Computed values

With rVV10, we obtain for an isolated sheet of As1 S2 in C2, no. 5 (2L) (remark: doubtful: the cells may differ in a second way, such as a distortion that only some of them made, so their differences needn't come from the stated change) an ionization potential of 5.63 eV. With PET-OMat-S (machine-learned potential), we obtain for As1 Sc2 Te1 in R-3m, no. 166 a ΔEf of -1.31 eV/atom. Calculations on the (010) surface of Hg2 S4 Se1 Zn3 in Cm, no. 8 (slab thickness = 3.9 Å) with DFT-PBEsol yield a surface energy γ of 0.29 J/m2. Calculations on a neutral Se vacancy (site 1 of 4) in Nb4GeSe8 in P-1 (26-atom cell, from the pure elements) with rVV10 yield a defect formation energy of 3.02 eV. With DFT-PBEsol, we obtain for a neutral native phosphorus interstitial (P(i)) in Al2 As6 Ga5 P1 in I-4m2, no. 119 (28-atom cell, μi = μi(pure element)) a defect formation energy of 2.67 eV. With DFT (r2SCAN), we obtain for a magnesium atom occupying an indium lattice site (Mg(In)) (next to 2 As and 2 P) in As3 Ga4 In2 P3 in P1, no. 1 (1 out of 4) a calculated width of the largest electronic gap close to EF of 0.615 eV and a calculated energy separation between the highest filled and lowest empty states of 0.000 eV. With mBEEF, we obtain for the Ba-Ca-Mg-Sn compound BaCa2Mg2Sn2 in R-3m, no. 166 (remark: doubtful: it includes the strain energy of another functional's geometry) a ΔEf of -0.47 eV/atom. Calculations on a neutral Hf interstitial in Y2HfPt3Si4 in P-4m2 (30-atom cell) with DFT (r2SCAN) yield a displacement d_max of the most displaced host atom of 0.952 angstrom. With DFT-PBEsol, we obtain for Nb2CoIr5 in I4/mmm a V/N of 14.2 Å3/atom. With DFT (LDA), we obtain for a mercury atom occupying an indium lattice site (Hg(In)) in silver zinc indium selenide AgZnInSe3 in Cm, no. 8 (1 out of 6) (remark: doubtful: it includes the strain energy of another functional's geometry) a substitution energy of 1.15 eV. Calculations on the Fe-Pt-Pd-Ni compound Fe6Pt2PdNi in P4mm, no. 99 with DFT-PBEsol yield an a-axis lattice constant of 2.669 angstrom and a lattice constant c of 17.49 angstrom. With DFT (r2SCAN), we obtain for a neutral vacancy on the boron sublattice (V(B)) in B1 Hf4 N3 in Pm-3m, no. 221 (32-atom host supercell) a density of states within about 0.4 eV of the Fermi energy of 0.273 states/eV per atom. Calculations on Rh3BSn in P4/mbm with hybrid DFT (HSE06) (remark: doubtful: it includes the strain energy of another functional's geometry) yield a ΔEf of -0.63 eV/atom. Calculations on a neutral arsenic antisite on the manganese site (As(Mn)) (site 1 of 2) in As1 Li1 Mn1 O5 in P-1, no. 2 (32-atom cell, μi = μi(pure element)) with DFT-PBEsol (remark: doubtful: two programs disagree under PBEsol) yield a defect formation energy of 1.70 eV. Calculations on a neutral vacancy on the nitrogen sublattice (V(N)) (site 1 of 3) in C2 N5 Zr7 in P-1, no. 2 (28-atom cell, μi = μi(pure element)) with hybrid DFT (HSE06) (remark: doubtful: it includes the strain energy of another functional's geometry) yield a defect formation energy of 3.09 eV. Calculations on rocksalt tin(II) telluride in Fm-3m, no. 225 with DFT (r2SCAN) yield a longitudinal sound velocity vl (polycrystalline) of 3.648 km/s, a transverse sound velocity vt of the polycrystalline aggregate of 2.183 km/s and an elastic-constant Debye temperature TD of 225.7 K. Measurements on it find a longitudinal speed of sound of 3005 m/s, a transverse speed of sound of 1750 m/s (ultrasonic pulse echo) and a Debye temperature of 132 K (cubic).